ωB97X-D3(BJ) run on gaseous B2H6⁻, doublet, rearranged, anion of: diborane (remark: the ion is at best metastable) finished: r(B-B) = 2.086 angstrom, minimum B-H distance = 1.216 angstrom